Calculated properties

compound; space group; case; method; result
AuZr₂; I4/mmm; -; DFT (r2SCAN); E_form -0.45 eV per atom
Ti₅ON₄; Immm; -; DFT (r2SCAN); total magnetic moment per atom 0.00 μ_B/atom
Al₂Sc₃B₂; Cmmm; -; r2SCAN+rVV10; "calculated density 3.33 g/cm^3; energy relative to competing phases 22 meV atom⁻¹; crystal binding energy relative to isolated atoms 5.31 eV per atom; DOS at the Fermi level 0.30 per eV per atom"
Sc2PdGe; Fm-3m; (111) surface; DFT (r2SCAN); γ_surf 1.24 J/m²